Task: estimate the r2SCAN result for an O atom (bonded to 1 In, 1 Ga and 1 Zn; to 1 In and 2 Ga without the defect; 3.10 Å from the defect) at an O vacancy holding two H (charge +2; as one H on metal and a hydroxyl; the missing O was bonded to 2 Ga and 1 Zn; nearest metals Ga at 1.7 Å, Ga at 1.9 Å, In at 4.0 Å, Ga at 4.0 Å and Zn at 4.2 Å) in reduced-density amorphous InGaZnO4 (ρ = 5.24 g cm⁻³) (remark: such values missed their lab check; a learned potential made the glass).
Answer: quadrupole coupling C_Q of ¹⁷O -3.87 MHz and field-gradient asymmetry η 0.77

Q: What does r2SCAN give for an O atom (bonded to 2 Ga and 1 Zn; 3.51 Å from the defect) at interstitial H (charge -1; as H on metal; nearest metals Zn at 1.8 Å, In at 1.9 Å, Zn at 2.9 Å, Ga at 3.0 Å and Zn at 3.2 Å) in amorphous In-Ga-Zn oxide (In:Ga:Zn = 1:1:2) (remark: such values missed their lab check; a learned potential made the glass; usually not the lowest form at this charge)?
A: The quadrupole coupling C_Q of ¹⁷O is 4.01 MHz and the field-gradient asymmetry η is 0.07.